| formula | symmetry | case | functional | remark | result |
|---|---|---|---|---|---|
| clean rutile GeO2(110) | - | ordered monolayer of the sulfonic acid C6H6O3S (R-SO3H → RSO3* + H*, R = phenyl, H* on a surface anion), 2.8 × 10¹⁴ molecules/cm², 1 per cell | rev-vdW-DF2 | not checked against measurements; sensitive to the slab's thickness | average reaction energy per adsorbate (uncoated surface and gas as reference, negative = favourable) -2.55 eV; energy change per unit area on reaction of the gas with the uncoated surface (negative if energy is released) -7.1 eV/nm² |
| (110)-oriented silicon with hydrogen surface termination outside the reaction site | - | band of the rock of SiH2 bonded to Ge and Si (mixed with the rock of SiH3 bonded to Si; one mode per cell) at the reacting site after the step Si2H6(g) → Si2H5* + H* (at two bonded surface atoms (bare Si and bare Ge)), 1.3 nm² per periodic cell | r2SCAN+rVV10 | the product may have lower forms; less sure, as it couples to atoms that were held | harmonic vibrational frequency 328 cm-1; ν̃_harm with H replaced by ²H 239 cm-1 |
| non-crystalline Ga2O3 | - | Ga atom (bonded to 4 O; 3.07 Å from the defect) at an O vacancy (charge +2; the missing O was bonded to 3 Ga; nearest metals Ga at 1.6 Å, Ga at 2.1 Å, Ga at 2.2 Å, Ga at 3.1 Å and Ga at 3.3 Å) | r2SCAN meta-GGA | not checked against measurements; a learned potential made the glass; includes a lasting rearrangement of the glass; without the cell's charged background, about 0.2 eV higher per unit of positive charge; with the core hole its sign may differ | Ga 1s binding energy shift without final-state effects, relative to the Ga average in the defect-free film -0.15 eV; Ga 1s BE shift (initial state only, same atom, defective minus pristine) -0.13 eV |
| conversion of surface-bound cyclo[C(CHO)CHCHCHCH] to cyclo[C(CO)CHCHCHCH] by O adatoms, with OH* as co-product, on Ir(100) | - | - | optB88-vdW//rev-vdW-DF2 | not checked against measurements | ΔE_rxn (species adsorbed separately) -0.20 eV |
| cleavage of the Si-N bond in Si(NHSiH3)2(NH2)-NH2 (Si3N4 cluster model) by aqueous HF in the presence of HCl | - | 3 additional explicit water molecules, 1 M preassociated etchant, associative pathway | PBE0-D3(BJ)/SMD//B3LYP-D4 | this method missed its lab check | Gibbs free energy of the reactant complex relative to the separated reactants at 25 °C -34.6 kJ mol⁻¹; G(TS1) − G(separated reactants) for Si–F formation at 25 °C -11.9 kJ mol⁻¹; Gibbs energy of the addition intermediate at 25 °C measured from the isolated reactants -108.3 kJ mol⁻¹; Gibbs free energy of TS2 (Si–N bond cleavage) relative to the separated reactants at 25 °C -51.6 kJ mol⁻¹; relative free energy of the product complex (PC) at 25 °C, with the sum of the isolated reactants set to zero -142.3 kJ mol⁻¹ |
| product complex of the gas-phase abstraction Mo((CH3)3CN)2Cl2 + CH3 → Mo((CH3)3CN)2Cl + CH3Cl | - | doublet spin state | PW6B95-D3(BJ)//ωB97X-D3(BJ) | not checked against measurements | ΔH(298 K) relative to separated reactants 14.3 kJ mol⁻¹ |
| decomposition of surface-bound CH3CH2OH to surface-bound CH3CH2O and H on Mo(110) with 10.7 coadsorbed O atoms per nm² | - | slab cell with a surface area of 1.12 nm² | rev-vdW-DF2 | this method missed its lab check on clean surfaces' barriers; the layer has a lower arrangement that the search missed; any barrier to entering the layer is left out | transition-state energy relative to the gas-phase reactant -0.49 eV |
| boron nitride | F-43m | pair made of a Be-on-B substitution and a H interstitial defect (Be_B–H_i), charge -1, spin 1/2, about C3v symmetry, nucleus: N with 4 B at 1.55 to 1.57 Å, 3.19 Å from the atom with the most spin, mean of 3 alike | HSE06 hybrid DFT | this charge is never the stable one | a_iso(¹⁴N) 6.98 MHz; nitrogen-14 anisotropic hyperfine parameter (A∥ − a)/2 0.48 MHz; ¹⁴N NQCC -0.29 MHz; η_EFG 0.11; net spin within the atom's Voronoi cell 0.008 electrons; atomic s spin population ρs (PAW sphere) 0.002 electrons |
| gas-phase oxygen transfer Rh(hfac)(CO)2 + N2O → RhO(hfac)(CO)2 + N2 | - | hfac: hexafluoroacetylacetonate | r2SCAN-D4//ωB97X-D3(BJ) | the same calculation in ωB97M-V missed its lab check on activation energies; a far lower saddle may exist | activation enthalpy at 298 K relative to the separated reactants on the triplet surface 200.7 kJ mol⁻¹ |
| CH3O adsorbed on Ru(0001) precovered with 9.8 O per nm² | - | 1.02 nm² cell | rev-vdW-DF2 | this method missed its lab check on clean surfaces | formation energy (gas-phase references: CH4, H2O, H2) 0.65 eV; weakening of adsorption relative to the clean surface (positive if weaker) 0.31 eV |
| Ti2AlC | P63/mmc | Sn diffusion by exchange with a vacancy, occupying the Al lattice site, associated with a missing Al atom | RPBE on r2SCAN geometries | the same calculation in r2SCAN missed its lab check; diffusion in real samples may be far faster | activation energy of diffusion with equilibrium vacancies, referenced to bulk Al 3.44 eV |
| zinc-blende GaAs | F-43m | Ga on As's site next to N on As's site, charge -1, spin 1/2, about C1 symmetry, nucleus: Ga with 3 As at 2.44 to 2.48 Å and 1 Ga at 2.50 Å, 2.5 Å from the atom with the most spin | HSE06 hybrid DFT | the isotropic part lacks core polarization | A_iso(⁶⁹Ga) 475 MHz; axial hyperfine coupling constant b of ⁶⁹Ga (with A∥ = a + 2b) 58.1 MHz |
| La3Rh4Ge4 | Immm | structure optimized with r2SCAN, axes chosen so that c > b > a | PBEsol + Boltzmann transport with a constant mean free path | not checked against measurements | three-axis-averaged transverse orbital Δρ/ρ(0) at Bℓ = 100 T nm (ℓ the mean free path) 2.2 %; three-axis-averaged transverse orbital Δρ/ρ(0) at Bℓ = 1000 T nm (ℓ the mean free path) 60 %; longitudinal orbital MR (three-axis average, field × mean free path = 100 T nm) 0.55 %; longitudinal orbital MR (three-axis average, field × mean free path = 1000 T nm) 11 % |
| anatase TiO2 co-doped with 1 Be and 1 W on Ti sites per 16 formula units | - | lowest-energy config. found, stress σ = 0, s.g. P1 | r2SCAN+rVV10 | not checked against measurements | mean distance between titanium and its coordinating neighbours 1.943 Å; minimum bond length around Ti 1.831 Å; Ti effective coordination number 5.9; largest titanium shift from the ideal position 0.16 Å; mean distance between tungsten and its coordinating neighbours 1.877 Å; minimum bond length around W 1.763 Å |
| the gas-phase oxidative addition IrCl(CO)3 + CH4 → IrH(CH3)Cl(CO)3 | - | - | PBE0-D3(BJ)//ωB97X-D3(BJ) | the same calculation in ωB97M-V missed its lab check on transition metals' reaction enthalpies | ΔH of reaction at 298 K 48.1 kJ mol⁻¹ |
| non-crystalline In–Ga–Zn oxide with [In]:[Ga]:[Zn] = 1:2:1 | - | O atom (neighbours Ga at 1.88 Å (which has 3 O), Zn at 1.89 Å (4 O), In at 2.12 Å (5 O); 3.48 Å from the defect) at an O vacancy holding one H (charge -1; as H on metal; the missing O was bonded to 1 In and 2 Ga; nearest metals Ga at 1.7 Å, Ga at 2.1 Å, Ga at 2.5 Å, In at 3.2 Å and In at 3.4 Å) | HSE06 ΔSCF on r2SCAN geometries | not checked against measurements; a learned potential made the glass; metals trap two of the electrons, and in HSE06 such forms are almost never as stable as charge +1; includes a lasting rearrangement of the glass; without the cell's charged background, about 0.2 eV higher per unit of positive charge | ΔBE(O 1s) relative to the O mean in the defect-free film -1.00 eV |
| gallium(III) phosphide | - | pair made of a Cd-on-Ga substitution and the Ga vacancy (Cd_Ga–V_Ga), most stable configuration of each charge state | HSE06 hybrid DFT | not checked against measurements | relaxation volume for q = -2, EF at the VBM -11.6 Å³; defect relaxation volume in charge state -2 at EF = E_CBM -5.1 Å³; (dE_f/dε_∥)_min over orientations, (001) biaxial strain, tension positive, q = -2, EF = E_VBM 8 meV/%; largest (most positive) strain derivative of the formation energy among defect orientations, (001) biaxial tension, charge state -2, Fermi level at the valence band maximum 200 meV/%; minimum ∂E_form/∂ε over orientations, uniaxial tension along [110] with lateral relaxation, charge state -2, Fermi level at Ev -23 meV/%; maximum strain derivative of the defect formation energy over orientations, uniaxial tension along [110], charge state -2, Fermi level at the VBM 218 meV/% |
| BaTiO3 (perovskite, 8 f.u. cell, 6 Pb in place of Ba) | - | constant-strain, single-domain values at 0 K for one stress-free quasirandom P4mm structure, pseudocubic axes ordered a ≤ b ≤ c | DFT-LDA | the same calculation in r2SCAN+rVV10 missed its lab check; the cell is polar, so this may be a frozen ferroelectric's response | b-axis relative permittivity between −1 and +1 MV/cm 221; ΔPb from 0 to 1 MV/cm (E ∥ b) 19.51 μC cm⁻²; dielectric energy density at an applied field of 1 MV/cm in the b direction 8.89 J/cm³ |
| clean anatase TiO2(101) surface | - | intact adsorbed ZrCl4, adsorbed at an areal density of 0.86/nm² | r2SCAN on r2SCAN+rVV10 geometries | - | vacuum-level shift upon adsorption (vs. the adsorbate-free surface) 0.88 eV |
| Si-C bond-breaking step in the wet etch of Si(OSiH3)2(OH)-CH3 (low-k organosilicate glass cluster model) by aqueous F⁻ with NH4⁺ | - | 1 M pre-complexed etchant, +3 explicit H2O, associative route, alternative to the lowest route found | ωB97M-V/C-PCM//B3LYP-D4 | this method missed its lab check | Gibbs energy of activation at 25 °C taken as the largest increase from the reactants or any preceding minimum 174.9 kJ mol⁻¹ |
| Al3Sc | Pm-3m | L12 structure, under a constant hydrostatic pressure of 4 GPa, in tension along [111], other stresses relaxed, stress and strain counted from the hydrostatic state | r2SCAN meta-GGA | - | strain enthalpy at 15% tensile strain 178.4 meV per atom |
| α-cristobalite SiO2(101) with 4.9 single silanols per nm² | - | reaction O-SiH2(NEt2)* + N2H4 → O-SiH2(NHNH2)* + HNEt2 (co-reactant's ligand exchange; following O-H* + SiH2(NEt2)2 → O-SiH2(NEt2)* + HNEt2; the grafted Si is bonded to one O of the surface), 1.63 nm² cell | RPBE//r2SCAN+rVV10 | r2SCAN+rVV10 missed its lab check on barriers; a higher saddle may lie on the way | E_act (adsorbed reactants → TS) 1.11 eV; barrier height measured from the separated reactants 0.75 eV; overall energy barrier including desorption (largest rise from any state to a subsequent one) 1.11 eV |
| AlAs | F-43m | recoiling Al atom, bonded to 4 As, 144-atom cell at 0 K, kicked along [-1 1 0.2], 43° from pointing at a bonded neighbour, on a line that passes 0.6 Å from the Al atom 4.0 Å ahead | r2SCAN molecular dynamics | - | largest single-atom E_kin excluding the struck atom, following a recoil of 6.91 eV 1.3 eV; largest single-atom E_kin excluding the struck atom, following a recoil of 8.29 eV 1.2 eV; largest single-atom E_kin excluding the struck atom, following a recoil of 9.95 eV 2.3 eV; largest single-atom E_kin excluding the struck atom, following a recoil of 10.9 eV 1.1 eV; largest single-atom E_kin excluding the struck atom, following a recoil of 11.9 eV 1.1 eV |
| amorphous InGaO_x (In/Ga = 1/1) | - | In atom (with a share of the trapped electrons; neighbours O at 2.11, 2.20, 2.24 and 2.33 Å; nearest metal In at 2.66 Å; 3.5 Å from the defect) at interstitial H (charge -1; as a hydroxyl; nearest metals Ga at 2.3 Å, Ga at 2.6 Å, In at 2.6 Å, Ga at 2.6 Å and In at 2.7 Å) | LAK ΔSCF on r2SCAN geometries | not checked against measurements; a learned potential made the glass; metals trap two of the electrons, and in HSE06 such forms are almost never as stable as charge +1; includes a lasting rearrangement of the glass; without the cell's charged background, about 0.2 eV higher per unit of positive charge | ΔBE(In 3d) relative to the In mean in the defect-free film -0.48 eV |